Within r2SCAN+rVV10, TlCd3TiTa3O14 (R-3m) is found to have a density of 8.26 g/cm³, an energy above competing phases of 3 meV/atom and a cohesive energy of 5.93 eV/atom. Within r2SCAN, RuCuAl2 (P4/mmm) is found to have a density of 6.92 g/cm³, an energy above competing phases of 21 meV/atom, a cohesive energy of 4.91 eV/atom and a states at Fermi level of 0.30 per eV per atom. Within r2SCAN+rVV10, CdAl2SiAs4 (I-4) is found to have a density of 4.42 g/cm³, an energy above competing phases of 35 meV/atom and a cohesive energy of 3.60 eV/atom. tetragonal As4Fe3Mn2 (P4_2/m, #84) was studied in r2SCAN, where its density equals 6.79 g/cm³, its cohesive energy equals 3.74 eV/atom and its states at Fermi level equals 0.332 per eV per atom. Within r2SCAN, RbKHf6Ti9C12O6 (P-31m) is found to have a density of 7.22 g/cm³, an energy above competing phases of 37 meV/atom, a cohesive energy of 7.08 eV/atom and a states at Fermi level of 0.09 per eV per atom. Hf2TaBi (P4/nmm) was studied in r2SCAN, where its density equals 13.07 g/cm³, its energy above competing phases equals 137 meV/atom, its cohesive energy equals 5.77 eV/atom and its states at Fermi level equals 0.76 per eV per atom. Within r2SCAN, Pd7BiAs2 (I4/mmm) is found to have a density of 10.76 g/cm³, an energy above competing phases of 21 meV/atom, a cohesive energy of 4.00 eV/atom and a states at Fermi level of 0.52 per eV per atom. Within r2SCAN+rVV10, trigonal CaInN2Sn2 (P-3m1, #164) is found to have a density of 6.30 g/cm³, an energy above competing phases of 131 meV/atom, a cohesive energy of 3.93 eV/atom and a states at Fermi level of 0.12 per eV per atom.